Calculated properties

Cu₂NiO₃(010) (Pmmn), film thickness 4.7 Å by HSE06 (remark: not the ground state; doubtful) → magnetization M 0.55 μB/atom